DFT results

[r2SCAN+rVV10] K₄CdAs₂ (No. 166): rms thermal displacement of K atoms parallel to c at 298 K = 0.207 Å, rms thermal displacement of K atoms normal to the c axis at 298 K = 0.167 Å, rms thermal displacement of Cd atoms parallel to c at 298 K = 0.135 Å, rms thermal displacement of Cd atoms normal to the c axis at 298 K = 0.160 Å, rms thermal displacement of As atoms parallel to c at 298 K = 0.135 Å, rms thermal displacement of As atoms normal to the c axis at 298 K = 0.157 Å
[DFT (r2SCAN)] Sr₃SbBO₃ (No. 194): rms thermal displacement of Sr atoms parallel to c at 298 K = 0.092 Å, rms thermal displacement of Sr atoms normal to the c axis at 298 K = 0.090 Å, rms thermal displacement of Sb atoms parallel to c at 298 K = 0.085 Å, rms thermal displacement of Sb atoms normal to the c axis at 298 K = 0.095 Å, rms thermal displacement of B atoms parallel to c at 298 K = 0.092 Å, rms thermal displacement of B atoms normal to the c axis at 298 K = 0.072 Å
[r2SCAN+U] fergusonite cerium niobate: O a-axis RMS displacement at 298 K = 0.098 Å, rms vibrational amplitude of O in the b direction at 298 K = 0.096 Å, rms thermal displacement of O atoms parallel to c at 298 K = 0.094 Å
[DFT (r2SCAN)] Ba₂ZnSc(BO₃)₃ (No. 2): O a-axis RMS displacement at 298 K = 0.106 Å, rms vibrational amplitude of O in the b direction at 298 K = 0.102 Å, rms thermal displacement of O atoms parallel to c at 298 K = 0.089 Å
[DFT (r2SCAN)] LaCuO₃ (No. 40): O a-axis RMS displacement at 298 K = 0.075 Å, rms vibrational amplitude of O in the b direction at 298 K = 0.084 Å, rms thermal displacement of O atoms parallel to c at 298 K = 0.093 Å
[DFT (r2SCAN)] BiRh₃O₆ (No. 65): Bi a-axis RMS displacement at 298 K = 0.092 Å, rms vibrational amplitude of Bi in the b direction at 298 K = 0.078 Å, rms thermal displacement of Bi atoms parallel to c at 298 K = 0.059 Å, Rh a-axis RMS displacement at 298 K = 0.049 Å, rms vibrational amplitude of Rh in the b direction at 298 K = 0.051 Å, rms thermal displacement of Rh atoms parallel to c at 298 K = 0.061 Å
[DFT (r2SCAN)] LiGeTaO₅ (No. 14): Li a-axis RMS displacement at 298 K = 0.144 Å, rms vibrational amplitude of Li in the b direction at 298 K = 0.093 Å, rms thermal displacement of Li atoms parallel to c at 298 K = 0.145 Å, Ge a-axis RMS displacement at 298 K = 0.070 Å, rms vibrational amplitude of Ge in the b direction at 298 K = 0.061 Å, rms thermal displacement of Ge atoms parallel to c at 298 K = 0.077 Å
[DFT (r2SCAN)] ScAsO3 (R3m): rms thermal displacement of Sc atoms parallel to c at 298 K = 0.082 Å, rms thermal displacement of Sc atoms normal to the c axis at 298 K = 0.082 Å, rms thermal displacement of As atoms parallel to c at 298 K = 0.081 Å, rms thermal displacement of As atoms normal to the c axis at 298 K = 0.097 Å, rms thermal displacement of O atoms parallel to c at 298 K = 0.100 Å, rms thermal displacement of O atoms normal to the c axis at 298 K = 0.104 Å